[r2SCAN] TaVCN (space group P3m1): mass density = 10.61 g/cm^3, mean NN distance = 2.141 Å, a-axis length = 2.907 Å, cell parameter along the c axis = 5.513 Å, mean interatomic distance between vanadium and its 6 nearest neighbouring atoms = 2.124 Å
[PBE] LaSiGe (space group P2/c, #13), periodic 2/2 multilayer: mass density = 5.760 g/cm^3, mean NN distance = 2.700 Å, a-axis length = 6.129 Å, lattice parameter b = 6.137 Å, cell parameter along the c axis = 7.967 Å, angle between the a and c axes of the conventional cell = 112.8 degrees
[PBE] Mg2Zn2SSe2Te (space group Fmm2), 1 + 1 superlattice: mass density = 4.003 g/cm^3, mean NN distance = 2.477 Å, a-axis length = 8.350 Å, lattice parameter b = 8.359 Å, cell parameter along the c axis = 11.81 Å, mean interatomic distance between zinc and its 4 nearest neighbouring atoms = 2.522 Å
[PBEsol] MnCoAs2P2 (space group P2), 2 + 2 superlattice: mass density = 6.534 g/cm^3, mean NN distance = 2.269 Å, a-axis length = 5.096 Å, lattice parameter b = 5.606 Å, cell parameter along the c axis = 5.794 Å, angle between the a and c axes of the conventional cell = 90.01 degrees
[PBE] Hf2CN (space group P4/mmm, #123), periodic 1/1 multilayer: mass density = 13.15 g/cm^3, mean NN distance = 2.295 Å, a-axis length = 3.247 Å, cell parameter along the c axis = 4.589 Å, mean interatomic distance between nitrogen and its 6 nearest neighbouring atoms = 2.295 Å, mean interatomic distance between carbon and its 6 nearest neighbouring atoms = 2.295 Å
[PBE] Co2Ni2SiGe3 (space group P1, #1), periodic 2/2 multilayer: mass density = 7.622 g/cm^3, mean NN distance = 2.327 Å, a-axis length = 5.346 Å, lattice parameter b = 5.952 Å, cell parameter along the c axis = 6.589 Å, mean interatomic distance between nickel and its 10 nearest neighbouring atoms = 2.578 Å
[PBE] SiGeC6 (space group P-4m2, #115), periodic 2/2 multilayer: mass density = 4.275 g/cm^3, mean NN distance = 1.712 Å, a-axis length = 2.832 Å, cell parameter along the c axis = 16.73 Å, mean interatomic distance between germanium and its 4 nearest neighbouring atoms = 1.910 Å, mean interatomic distance between silicon and its 4 nearest neighbouring atoms = 1.840 Å
[PBE] SrTiO3 (space group P4mm, #99): mass density = 4.971 g/cm^3, mean NN distance = 2.073 Å, a-axis length = 3.926 Å, mean interatomic distance between strontium and its 12 nearest neighbouring atoms = 2.790 Å [lab value: SrTiO3 (Pm-3m): density 5.13 g/cm³ (specific gravity)]